Simulation summary

r2SCAN meta-GGA gives Nb$_4$V$_2$Si$_5$ [Ibam] a plasma frequency of 2.66 eV, an RMS Fermi velocity of 2.62 ×10⁵ m/s, a ρ$_0$ × λ of 20.0 ×10⁻¹⁶ Ω m², a minimum plasma frequency of 2.04 eV, a maximum plasma frequency of 3.13 eV and a resistivity × MFP along the best axis of 15.9 ×10⁻¹⁶ Ω m².